DFT results

Crystal & Symmetry & System & Theory & Remark & Result & experimental value \\
\hline
Tl$_3$AlGa$_2$Se$_5$Te & Cm & - & r2SCAN+D4 & - & E$_{form}$ -0.5 eV/atom & - \\
InGa$_2$PAs$_2$ (100) surface & Imm2 & 4.1 Å slab & HSE06@PBE & - & calculated VBM–CBM gap 2.4 eV & - \\
HfSSe & - & neutral Hf vacancy in a sheet, 36-atom cell & DFT (LDA) & - & thickness excluding van der Waals radii 3.105 Å; average outward displacement of the defect's nearest neighbors 0.102 Å; maximum displacement of a host atom from its unrelaxed position 0.261 Å & - \\
Hf2Zr4CN5 & P3m1 & neutral C-on-N antisite (site 2 of 5), 36-atom cell, from the pure elements & PET-MAD-S 1.6 (machine-learned potential) & - & ΔE$_f$ 1.6 eV & - \\
alpha-quartz GeO$_2$ (0001) surface & P3$_2$21 & 5.6 Å slab & HSE06@PBE & - & calculated smallest direct gap 4.012 eV & bulk GeO2 (hexagonal, quartz type, P3121): band gap = 6.6 eV \\
InSbTe$_3$ & R3m & free-standing 2D crystal, 2 monolayers & PBE+D3(BJ) & doubtful & D(E) averaged from about 0.2 eV below to about 0.2 eV above E$_F$ 0.117 states/eV per atom & - \\
β-Si3N4 & P63/m & (0001) surface, 5.8 Å film & DFT (LDA) & doubtful: it includes the strain energy of another functional's geometry & surface energy 3.0 J m⁻² & Si3N4 (phase not stated): mean surface energy = 1.8 J/m² (clean powder surface) \\
MnCoAl$_2$ (110) surface & P4/mmm & 4.0 Å slab & DFT-PBEsol & - & mean nearest-neighbour (NN) spacing 2.451 Å; height difference between the highest and lowest nuclei in the film 2.181 Å; separation of the closest pair of atoms 2.409 Å & - \\